SiH2I2* → SiHI2* + H* step on IrSi(011) with Si termination, axes b < a < c, and 8.9 Cl per nm² preadsorbed, surface cell area 1.57 nm² | r2SCAN+rVV10//rev-vdW-DF2 (remark: not checked against measurements; it may split as it lands) | reaction energy for separately adsorbed reactants and products: -1.49 eV
splitting of surface-bound Zn(C2H5)(acac) into Zn(C2H5)* and acac* at Co(0001), acac: acetylacetonate | RPBE//rev-vdW-DF2 (remark: a bond is so stretched that an adsorbate may be little more than its pieces; the path may not begin at the reactant's pose; no saddle, as the path falls straight to the products; the reactant is unbound in this method, so this means little; the top lies below the separated reactants or products) | peak energy of the proposed reaction pathway with respect to the adsorbed reactant: -0.04 eV